First-principles data

formula, symmetry, method, remark, directional harmonic mean hole mass ⟨1/mh*⟩⁻¹ [m_0]
RbLi3Ga4H4, Pm, r²SCAN, doubtful, 0.062